r²SCAN predicts that potassium diffusion via vacancies in tantalum carbide in #225 (substitutional on the Ta site, paired with V_Ta) (remark: this method missed its lab check) has an Ea for diffusion at constant cv of 5.35 eV.